First-principles data

formula & space group & case & method & remark & result \\
\hline
ZrW$_{2}$S$_{5}$Se & Cm & +2.25% (001) biaxial strain & r2SCAN+rVV10 & - & maximum distance from W to its first-shell neighbors 2.831 Å; strain perpendicular to the (001) plane -1.122 % \\
TaW$_{3}$Mo$_{4}$ & Pmmm & +0.75% (100) biaxial strain & r²SCAN & - & maximum distance from W to its first-shell neighbors 2.767 Å; strain perpendicular to the (100) plane -0.476 % \\
WPdPt & Cmcm & +2.4% (100) biaxial strain & r²SCAN & - & maximum distance from W to its first-shell neighbors 2.829 Å; strain perpendicular to the (100) plane -1.335 % \\
WPt2 & Immm & - & r²SCAN & - & maximum distance from W to its first-shell neighbors 2.795 Å \\
W3MoS4O4 & Pm & -2% uniaxial strain along [100] & r2SCAN+D3(BJ) & - & maximum distance from W to its first-shell neighbors 2.067 Å; mean ε$_{trans}$ 0.524 % \\
Ba2WO5 & Pnma & +1.2% uniaxial strain along [100] & r²SCAN & - & maximum distance from W to its first-shell neighbors 2.097 Å; mean ε$_{trans}$ -0.267 % \\
wolframite NiWO$_{4}$ & - & +3% (100) biaxial strain & HSE & not the ground state & maximum distance from W to its first-shell neighbors 2.139 Å; strain perpendicular to the (100) plane -2.729 % \\